Computed values

When Li_Ga-Al_Ga in GaN (charge 0, spin 1, about C1 symmetry, nucleus: Ga with 4 N at 1.92 to 1.94 Å, 1.94 Å from the atom with the most spin) is calculated with r²SCAN on HSE06 geometries, the ⁶⁹Ga quadrupole coupling constant is 11.2 MHz and the Voronoi spin population of the atom is -0.006 electrons.
We ran r²SCAN on HSE06 geometries on Fe_Ga-Cl_O in monoclinic Ga2O3 (charge +1, spin 5/2, on the O site with 3 Ga at a mean 1.91 Å and the Ga site with 6 O at a mean 2.00 Å, about C1 symmetry, nucleus: Ga with 4 O at 1.83 to 1.86 Å, 3.38 Å from the atom with the most spin) and found that its ⁶⁹Ga quadrupole coupling constant is -14.7 MHz and its Voronoi spin population of the atom is 0.008 electrons.